A Zn atom (neighbours O at 1.89, 2.16, 2.19 and 2.29 Å; H at 1.63 Å; nearest metal In at 2.92 Å; 1.63 Å from the defect) at interstitial H (charge -1; as H on metal; nearest metals Zn at 1.6 Å, In at 2.0 Å, Zn at 3.2 Å, Zn at 3.3 Å and In at 3.7 Å) in amorphous InGaZnO4 of low density (5.53 g/cm³) was studied in r²SCAN (remark: not checked against measurements; a learned potential made the glass; usually not the lowest form at this charge; without the cell's charged background, about 0.2 eV higher per unit of positive charge; with the core hole its sign may differ), where its initial-state Zn 1s binding-energy shift (relative to its element's mean in the defect-free film) equals 0.32 eV and its initial-state Zn 1s binding-energy shift (relative to the same atom without the defect) equals 0.09 eV.